Relaxed structures from a DFT study of AsH3 adsorbed on fluorinated bixbyite Y2O3(111), with 3.1 bridging F per nm²

They can include metastable forms and reference structures, such as a clean host or a free molecule. Learned potentials proposed many of the starting structures, and made any amorphous part.

A slab (AsF12H3O66Y48), relaxed in r2SCAN+rVV10 with the first 43 atoms held:
130
Lattice="14.9658 0 0 -7.4829 12.9608 0 0 0 26" pbc="T T F"
F 4.047 0.017 5.001
F 12.923 3.493 5
F 5.474 9.456 5.006
F 0.049 6.609 5.212
F -1.782 9.61 5.212
F 1.732 9.696 5.212
O 3.622 6.319 5.573
O -3.82 6.661 5.574
O 0.197 12.935 5.573
O 10.936 0.109 5.799
O 9.258 3.16 5.781
O 2.113 3.43 5.799
O 5.593 3.358 5.781
O 7.597 6.435 5.781
O 9.4 9.412 5.8
Y -1.974 5.538 6.064
Y 3.67 8.479 6.064
Y -1.698 11.896 6.064
Y 3.773 2.04 6.223
Y 7.346 2.067 6.154
Y 11.31 2.242 6.223
Y 9.499 5.325 6.154
Y 5.602 5.561 6.154
Y 7.366 8.671 6.223
Y 0 8.637 6.348
Y 1.764 5.469 6.401
Y -3.626 8.694 6.401
Y 1.86 11.75 6.401
Y 0.272 2.369 6.498
Y -5.563 11.536 6.499
Y 5.291 12.004 6.497
O 1.866 0.789 6.745
O 13.347 1.215 6.743
O 7.237 10.947 6.746
O 5.519 0.789 7.097
O 11.52 4.381 7.097
O -0.263 4.499 7.071
O 5.409 7.783 7.095
O 3.713 10.479 7.072
O -3.451 10.934 7.072
O -1.658 7.551 7.281
O 1.77 7.746 7.28
O -0.112 10.617 7.281
O 7.58 2.322 8.296
O 5.702 5.234 8.297
O 9.168 5.409 8.299
O 11.043 1.951 8.458
O 3.651 2.419 8.459
O 7.755 8.587 8.461
O 2.037 5.143 8.613
O -4.038 8.622 8.618
O 2.006 12.149 8.616
O 0.25 2.14 8.719
O -5.748 11.667 8.721
O 5.495 12.101 8.722
Y 2.118 0.93 9.099
Y 13.096 1.363 9.097
Y 7.231 10.659 9.099
Y 5.638 1.333 9.187
Y 10.994 4.215 9.188
Y 5.82 7.412 9.188
Y 0.004 4.317 9.298
Y 7.484 4.321 9.346
Y -3.738 10.794 9.302
Y 3.729 10.801 9.309
Y 9.149 1.232 9.447
Y 3.975 4.417 9.449
Y 1.875 7.266 9.499
Y 9.327 7.309 9.454
Y -2.116 7.702 9.509
Y 0.254 10.948 9.509
O -0.249 6.486 9.877
O 1.976 9.489 9.863
O -1.731 9.929 9.882
O 4.031 0.009 9.998
O 12.942 3.482 9.994
O 5.473 9.466 9.999
O 7.215 0.066 10.167
O 11.31 6.22 10.173
O 3.931 6.674 10.164
O 5.793 3.223 10.37
O 9.279 3.408 10.371
O 7.378 6.334 10.373
O 13.194 0.88 11.33
O 1.651 1.09 11.331
O 7.605 10.982 11.331
O 9.569 0.862 11.527
O 0.277 4.143 11.526
O 3.447 4.238 11.537
O 9.44 7.852 11.54
O -4.019 10.644 11.533
O 3.727 11.115 11.556
O 1.635 7.398 11.825
O -1.851 7.843 11.85
O 0.257 10.674 11.842
Y -0.256 6.259 12.103
Y 2.176 9.553 12.11
Y -1.909 10.058 12.103
Y -1.754 3.164 12.2
Y 5.615 9.856 12.206
Y -3.861 12.895 12.205
Y 7.482 12.958 12.258
Y 3.656 6.374 12.397
Y -3.77 6.606 12.406
Y 0.126 12.943 12.403
Y 9.369 3.077 12.52
Y 5.46 3.308 12.52
Y 7.623 6.576 12.523
Y 11.301 0.168 12.556
Y 1.966 3.083 12.551
Y 9.178 9.711 12.553
O -2.098 5.208 12.806
O 4.037 8.512 12.802
O -1.915 12.178 12.813
O 7.369 2.205 12.88
O 9.383 5.286 12.887
O 5.705 5.474 12.887
O 3.809 1.959 13.063
O 11.363 2.326 13.055
O 7.28 8.681 13.063
F -0.052 2.03 13.402
F 5.745 11.897 13.405
F -5.694 11.987 13.401
F 2.006 5.154 13.609
F -4.027 8.633 13.618
F 1.99 12.304 13.713
As 1.587 9.713 15.229
H 0.528 10.598 15.837
H 2.732 10.372 15.949
H 1.433 8.605 16.246

A slab (AsF12H3O66Y48), relaxed in r2SCAN+rVV10 with the first 43 atoms held:
130
Lattice="14.9658 0 0 -7.4829 12.9608 0 0 0 26" pbc="T T F"
F 4.047 0.017 5.001
F 12.923 3.493 5
F 5.474 9.456 5.006
F 0.049 6.609 5.212
F -1.782 9.61 5.212
F 1.732 9.696 5.212
O 3.622 6.319 5.573
O -3.82 6.661 5.574
O 0.197 12.935 5.573
O 10.936 0.109 5.799
O 9.258 3.16 5.781
O 2.113 3.43 5.799
O 5.593 3.358 5.781
O 7.597 6.435 5.781
O 9.4 9.412 5.8
Y -1.974 5.538 6.064
Y 3.67 8.479 6.064
Y -1.698 11.896 6.064
Y 3.773 2.04 6.223
Y 7.346 2.067 6.154
Y 11.31 2.242 6.223
Y 9.499 5.325 6.154
Y 5.602 5.561 6.154
Y 7.366 8.671 6.223
Y 0 8.637 6.348
Y 1.764 5.469 6.401
Y -3.626 8.694 6.401
Y 1.86 11.75 6.401
Y 0.272 2.369 6.498
Y -5.563 11.536 6.499
Y 5.291 12.004 6.497
O 1.866 0.789 6.745
O 13.347 1.215 6.743
O 7.237 10.947 6.746
O 5.519 0.789 7.097
O 11.52 4.381 7.097
O -0.263 4.499 7.071
O 5.409 7.783 7.095
O 3.713 10.479 7.072
O -3.451 10.934 7.072
O -1.658 7.551 7.281
O 1.77 7.746 7.28
O -0.112 10.617 7.281
O 7.579 2.318 8.298
O 5.694 5.232 8.298
O 9.161 5.4 8.295
O 11.043 1.948 8.459
O 3.649 2.418 8.462
O 7.751 8.584 8.457
O 2.032 5.149 8.618
O -4.044 8.621 8.616
O 2.008 12.15 8.613
O 0.251 2.144 8.72
O -5.747 11.665 8.723
O 5.5 12.102 8.719
Y 2.117 0.928 9.099
Y 13.098 1.364 9.097
Y 7.233 10.657 9.098
Y 5.634 1.331 9.188
Y 10.99 4.213 9.187
Y 5.815 7.41 9.187
Y 0.001 4.321 9.301
Y 7.478 4.317 9.345
Y -3.738 10.786 9.309
Y 3.738 10.803 9.299
Y 9.15 1.232 9.448
Y 9.321 7.304 9.444
Y 3.969 4.419 9.453
Y 1.867 7.273 9.508
Y -2.128 7.702 9.509
Y 0.252 10.949 9.498
O -0.254 6.493 9.884
O 1.986 9.498 9.877
O -1.724 9.924 9.859
O 4.029 0.001 10
O 12.94 3.482 9.996
O 5.475 9.463 9.994
O 7.218 0.064 10.165
O 11.299 6.213 10.166
O 3.921 6.681 10.172
O 5.788 3.219 10.373
O 9.276 3.403 10.369
O 7.37 6.329 10.369
O 13.194 0.881 11.33
O 1.651 1.089 11.331
O 7.603 10.982 11.33
O 9.57 0.864 11.535
O 0.271 4.153 11.532
O 3.443 4.245 11.54
O 9.429 7.854 11.521
O 3.751 11.126 11.528
O -4.006 10.625 11.559
O 1.614 7.43 11.847
O -1.891 7.845 11.848
O 0.26 10.676 11.828
Y -0.276 6.274 12.105
Y 2.188 9.602 12.1
Y -1.876 10.066 12.104
Y -1.758 3.166 12.203
Y 5.616 9.856 12.2
Y -3.863 12.892 12.205
Y 7.483 12.957 12.259
Y 3.644 6.388 12.405
Y -3.794 6.597 12.406
Y 0.134 12.94 12.398
Y 9.368 3.072 12.519
Y 5.456 3.31 12.523
Y 7.613 6.572 12.519
Y 11.309 0.159 12.552
Y 1.963 3.088 12.553
Y 9.165 9.698 12.555
O -2.111 5.208 12.808
O 4.019 8.534 12.805
O -1.909 12.2 12.805
O 7.37 2.203 12.886
O 9.367 5.276 12.878
O 5.693 5.479 12.886
O 3.805 1.959 13.063
O 11.362 2.317 13.062
O 7.266 8.674 13.054
F -0.054 2.032 13.401
F 5.747 11.897 13.402
F -5.695 11.981 13.405
F 2.013 5.154 13.615
F 2.011 12.136 13.617
F -4.199 8.511 13.719
As -1.919 9.817 15.255
H -3.16 10.561 15.668
H -2.169 8.643 16.169
H -1.016 10.545 16.224

A slab (AsF12H3O66Y48), relaxed in r2SCAN+rVV10 with the first 43 atoms held:
130
Lattice="14.9658 0 0 -7.4829 12.9608 0 0 0 26" pbc="T T F"
F 4.047 0.017 5.001
F 12.923 3.493 5
F 5.474 9.456 5.006
F 0.049 6.609 5.212
F -1.782 9.61 5.212
F 1.732 9.696 5.212
O 3.622 6.319 5.573
O -3.82 6.661 5.574
O 0.197 12.935 5.573
O 10.936 0.109 5.799
O 9.258 3.16 5.781
O 2.113 3.43 5.799
O 5.593 3.358 5.781
O 7.597 6.435 5.781
O 9.4 9.412 5.8
Y -1.974 5.538 6.064
Y 3.67 8.479 6.064
Y -1.698 11.896 6.064
Y 3.773 2.04 6.223
Y 7.346 2.067 6.154
Y 11.31 2.242 6.223
Y 9.499 5.325 6.154
Y 5.602 5.561 6.154
Y 7.366 8.671 6.223
Y 0 8.637 6.348
Y 1.764 5.469 6.401
Y -3.626 8.694 6.401
Y 1.86 11.75 6.401
Y 0.272 2.369 6.498
Y -5.563 11.536 6.499
Y 5.291 12.004 6.497
O 1.866 0.789 6.745
O 13.347 1.215 6.743
O 7.237 10.947 6.746
O 5.519 0.789 7.097
O 11.52 4.381 7.097
O -0.263 4.499 7.071
O 5.409 7.783 7.095
O 3.713 10.479 7.072
O -3.451 10.934 7.072
O -1.658 7.551 7.281
O 1.77 7.746 7.28
O -0.112 10.617 7.281
O 7.582 2.317 8.3
O 5.7 5.232 8.299
O 9.165 5.404 8.299
O 11.04 1.946 8.461
O 3.651 2.422 8.461
O 7.757 8.584 8.461
O 2.038 5.148 8.617
O -4.042 8.618 8.617
O 2.002 12.148 8.617
O 0.25 2.142 8.72
O -5.749 11.669 8.72
O 5.499 12.101 8.719
Y 2.117 0.932 9.098
Y 13.098 1.363 9.097
Y 7.233 10.658 9.098
Y 5.634 1.335 9.187
Y 10.99 4.207 9.187
Y 5.825 7.41 9.186
Y 0.004 4.323 9.301
Y 7.483 4.317 9.347
Y -3.738 10.791 9.301
Y 3.734 10.799 9.301
Y 9.147 1.225 9.457
Y 3.973 4.422 9.456
Y 1.875 7.277 9.507
Y 9.328 7.305 9.456
Y -2.117 7.694 9.507
Y 0.241 10.942 9.508
O -0.24 6.489 9.88
O 1.981 9.504 9.882
O -1.741 9.92 9.882
O 4.03 0.011 9.998
O 12.939 3.481 9.997
O 5.48 9.461 9.997
O 7.21 0.062 10.171
O 11.304 6.208 10.17
O 3.934 6.682 10.169
O 5.79 3.224 10.375
O 9.276 3.399 10.375
O 7.381 6.331 10.375
O 13.19 0.877 11.331
O 1.649 1.095 11.331
O 7.609 10.981 11.332
O 9.558 0.852 11.549
O 0.273 4.145 11.525
O 3.443 4.253 11.548
O 9.447 7.849 11.549
O -4.028 10.649 11.525
O 3.755 11.12 11.525
O 1.638 7.431 11.82
O -1.864 7.822 11.818
O 0.225 10.657 11.823
Y -0.243 6.269 12.116
Y 2.173 9.612 12.116
Y -1.931 10.031 12.117
Y -1.757 3.166 12.204
Y 5.617 9.852 12.204
Y -3.86 12.895 12.204
Y 7.483 12.958 12.258
Y 3.649 6.4 12.396
Y -3.763 6.596 12.396
Y 0.113 12.917 12.398
Y 11.308 0.15 12.549
Y 1.961 3.089 12.549
Y 9.364 3.066 12.525
Y 5.459 3.314 12.525
Y 7.626 6.572 12.524
Y 9.179 9.714 12.549
O -2.09 5.21 12.821
O 4.014 8.542 12.821
O -1.925 12.161 12.821
O 7.363 2.19 12.888
O 9.384 5.278 12.887
O 5.701 5.484 12.888
O 3.807 1.964 13.059
O 11.36 2.311 13.059
O 7.282 8.678 13.06
F -0.054 2.032 13.401
F 5.748 11.893 13.401
F -5.694 11.988 13.402
F 1.956 5.191 13.589
F -3.96 8.669 13.587
F 2.009 12.054 13.587
H 0.996 7.86 14.481
H -1.175 8.054 14.5
H 0.079 9.834 14.452
As -0.026 8.597 15.346

A slab (AsF12H3O66Y48), relaxed in r2SCAN+rVV10 with the first 43 atoms held:
130
Lattice="14.9658 0 0 -7.4829 12.9608 0 0 0 26" pbc="T T F"
F 4.047 0.017 5.001
F 12.923 3.493 5
F 5.474 9.456 5.006
F 0.049 6.609 5.212
F -1.782 9.61 5.212
F 1.732 9.696 5.212
O 3.622 6.319 5.573
O -3.82 6.661 5.574
O 0.197 12.935 5.573
O 10.936 0.109 5.799
O 9.258 3.16 5.781
O 2.113 3.43 5.799
O 5.593 3.358 5.781
O 7.597 6.435 5.781
O 9.4 9.412 5.8
Y -1.974 5.538 6.064
Y 3.67 8.479 6.064
Y -1.698 11.896 6.064
Y 3.773 2.04 6.223
Y 7.346 2.067 6.154
Y 11.31 2.242 6.223
Y 9.499 5.325 6.154
Y 5.602 5.561 6.154
Y 7.366 8.671 6.223
Y 0 8.637 6.348
Y 1.764 5.469 6.401
Y -3.626 8.694 6.401
Y 1.86 11.75 6.401
Y 0.272 2.369 6.498
Y -5.563 11.536 6.499
Y 5.291 12.004 6.497
O 1.866 0.789 6.745
O 13.347 1.215 6.743
O 7.237 10.947 6.746
O 5.519 0.789 7.097
O 11.52 4.381 7.097
O -0.263 4.499 7.071
O 5.409 7.783 7.095
O 3.713 10.479 7.072
O -3.451 10.934 7.072
O -1.658 7.551 7.281
O 1.77 7.746 7.28
O -0.112 10.617 7.281
O 7.582 2.317 8.299
O 5.7 5.232 8.299
O 9.165 5.404 8.299
O 11.04 1.946 8.461
O 3.651 2.422 8.461
O 7.757 8.584 8.46
O 2.038 5.148 8.616
O -4.042 8.618 8.617
O 2.003 12.148 8.617
O 0.25 2.142 8.72
O -5.749 11.668 8.72
O 5.499 12.101 8.719
Y 2.118 0.931 9.099
Y 13.098 1.363 9.097
Y 7.233 10.657 9.099
Y 5.634 1.335 9.187
Y 10.99 4.208 9.187
Y 5.824 7.41 9.186
Y 0.004 4.323 9.301
Y 7.483 4.317 9.347
Y -3.738 10.791 9.302
Y 3.734 10.799 9.301
Y 9.147 1.226 9.456
Y 3.973 4.422 9.456
Y 1.875 7.276 9.507
Y 9.328 7.305 9.456
Y -2.117 7.694 9.507
Y 0.241 10.943 9.507
O -0.241 6.489 9.881
O 1.981 9.504 9.881
O -1.741 9.92 9.881
O 4.031 0.01 9.998
O 12.939 3.481 9.997
O 5.479 9.461 9.997
O 7.21 0.062 10.17
O 11.304 6.209 10.17
O 3.934 6.681 10.169
O 5.79 3.223 10.375
O 9.277 3.399 10.375
O 7.381 6.331 10.374
O 13.191 0.876 11.331
O 1.649 1.095 11.331
O 7.609 10.981 11.331
O 9.559 0.853 11.547
O 0.273 4.145 11.526
O 3.444 4.251 11.547
O 9.444 7.848 11.547
O -4.027 10.647 11.527
O 3.753 11.12 11.527
O 1.637 7.43 11.82
O -1.865 7.823 11.821
O 0.227 10.659 11.821
Y -0.244 6.27 12.116
Y 2.172 9.611 12.116
Y -1.928 10.033 12.116
Y -1.757 3.166 12.204
Y 5.616 9.852 12.204
Y -3.86 12.895 12.205
Y 7.483 12.958 12.258
Y 3.649 6.398 12.397
Y -3.765 6.597 12.398
Y 0.114 12.918 12.398
Y 11.307 0.151 12.55
Y 1.962 3.088 12.55
Y 9.364 3.066 12.524
Y 5.459 3.314 12.524
Y 7.625 6.572 12.524
Y 9.179 9.713 12.55
O -2.091 5.21 12.821
O 4.013 8.541 12.821
O -1.923 12.161 12.821
O 7.364 2.191 12.887
O 9.383 5.277 12.887
O 5.701 5.484 12.887
O 3.807 1.963 13.059
O 11.36 2.311 13.059
O 7.281 8.678 13.059
F -0.054 2.032 13.401
F 5.748 11.894 13.401
F -5.694 11.987 13.401
F 1.964 5.188 13.591
F -3.971 8.661 13.592
F 2.006 12.062 13.591
H -1.1 8.025 14.476
H 1.078 7.965 14.476
H 0.041 9.881 14.47
As 0.007 8.627 15.342
